Q: What does PET-OMAD-S (machine-learned potential) give for the (11-20) ordered Ta0.5Nb0.5C surface (No. 187) (d_slab = 3.7 Å)?
A: The surface energy γ is 2.22 J m⁻².

Q: What does MACE-MPA-0 (machine-learned potential) give for the (0 0 1) FeSi-type ruthenium monosilicide surface (No. 198) (d_slab = 9.5 Å)?
A: The surface energy γ is 2.05 J m⁻².

Q: What does PET-OMat-S+D3(BJ) (machine-learned potential) give for the (11-20) surface of ScInGaN3 (P3m1) (9.5 Å film)?
A: The surface energy γ is 2.18 J m⁻².

Q: What does DFT-PBEsol give for the (11-20) surface of LiAlS2 (R3m) (5.6 Å film)?
A: The surface energy γ is 0.46 J m⁻².

Task: estimate the r2SCAN+rVV10 result for the (1 1 0) zircon-type scandium orthophosphate surface (d_slab = 7.0 Å) (remark: doubtful: it includes the strain energy of another functional's geometry).
Answer: surface energy γ 1.24 J m⁻²

Task: estimate the DFT-PBE result for the (11-20) scandium orthoaluminate surface (No. 161) (d_slab = 10.1 Å) (remark: doubtful: it includes the strain energy of another functional's geometry).
Answer: surface energy γ 1.37 J m⁻²

Task: estimate the DFT-r2SCAN result for the (1 1 0) TiSiGe surface (No. 22) (d_slab = 6.3 Å) (remark: doubtful: it includes the strain energy of another functional's geometry).
Answer: surface energy γ 1.61 J m⁻²

Q: What does SCAN give for the (1 0 0) zirconium silicon selenide surface (No. 129) (d_slab = 5.4 Å) (remark: doubtful: it includes the strain energy of another functional's geometry)?
A: The surface energy γ is 1.78 J m⁻².

Q: What does DFT-PBEsol give for the (11-20) surface of K2ClBr (R-3m) (9.0 Å film)?
A: The surface energy γ is 0.25 J m⁻².

Q: What does DFT-PBE give for the (10-10) 1T-platinum ditelluride surface (d_slab = 14.0 Å) (remark: doubtful: it includes the strain energy of another functional's geometry)?
A: The surface energy γ is 0.48 J m⁻².

Q: What does DFT (LDA) give for the (1 1 0) tetragonal silicon(IV) sulfide surface (d_slab = 11.7 Å) (remark: doubtful: it includes the strain energy of another functional's geometry)?
A: The surface energy γ is 0.81 J m⁻².

Task: estimate the MACE-MPA-0 (machine-learned potential) result for the (1 1 0) facet of tantalum titanium carbide TaTiC2 (No. 123) (d_slab = 11.0 Å).
Answer: surface energy γ 2.01 J m⁻²